First-principles data

Q: What does PBEsol on r2SCAN+rVV10 geometries give for Ti-site-substituted SrTiO3 in the perovskite structure (6 Sn per 8 f.u.) (one special quasirandom structure, stress-free, space group P21, pseudo-cubic axes ordered a ≤ b ≤ c) (remark: not checked against measurements)?
A: The mean Born effective charge of Sr along a is 2.50 e, the mean Born effective charge of Sr along b is 2.56 e, the mean Born effective charge of Sr along c is 2.57 e, the mean Born effective charge of Sn along a is 4.28 e, the mean Born effective charge of Sn along b is 4.52 e and the mean Born effective charge of Sn along c is 4.52 e.

Task: estimate the PBEsol on r2SCAN+rVV10 geometries result for Sr-site-substituted SrTiO3 in the perovskite structure (4 Ca per 8 f.u.) (one special quasirandom structure, (001) film biaxially strained by +2%, Pm phase, pseudocubic a ≤ b) (remark: not checked against measurements; for one orientation of the dopants).
Answer: mean Born effective charge of Sr along a 2.67 e, mean Born effective charge of Sr along b 2.58 e, mean Born effective charge of Sr along c 2.45 e, mean Born effective charge of Ca along a 2.49 e, mean Born effective charge of Ca along b 2.57 e and mean Born effective charge of Ca along c 2.55 e

Q: What does PBEsol on r2SCAN+rVV10 geometries give for perovskite SrTiO3 with 1 La for Sr and 1 Al for Ti in 4 formula units (lowest arrangement found, (001) film at +2% biaxial strain, space group P1, pseudocubic axes a ≤ b) (remark: not checked against measurements; for one orientation of the dopants)?
A: The mean Born effective charge of Sr along a is 2.60 e, the mean Born effective charge of Sr along b is 2.59 e, the mean Born effective charge of Sr along c is 2.57 e, the mean Born effective charge of La along a is 4.34 e, the mean Born effective charge of La along b is 4.23 e and the mean Born effective charge of La along c is 4.12 e.

Task: estimate the PBEsol on r2SCAN+rVV10 geometries result for the Sr5Ti4O13 member of the Ruddlesden-Popper homologous series (stress-free, space group Ccce, the ideal Ruddlesden-Popper cell's axes a ≤ b) (remark: not checked against measurements).
Answer: mean Born effective charge of Sr along a 2.48 e, mean Born effective charge of Sr along b 2.48 e, mean Born effective charge of Sr along c 2.65 e, mean Born effective charge of Ti along a 7.18 e, mean Born effective charge of Ti along b 7.18 e and mean Born effective charge of Ti along c 6.41 e

Q: What does PBEsol on r2SCAN+rVV10 geometries give for SrTiO3 perovskite (epitaxial (110) film, 0% in-plane biaxial strain, R3c symmetry, axes a_pc ≤ b_pc) (remark: not checked against measurements; its symmetry isn't settled)?
A: The mean Born effective charge of Sr along a is 2.55 e, the mean Born effective charge of Sr along b is 2.55 e, the mean Born effective charge of Sr along c is 2.55 e, the mean Born effective charge of Ti along a is 7.16 e, the mean Born effective charge of Ti along b is 7.15 e and the mean Born effective charge of Ti along c is 7.18 e.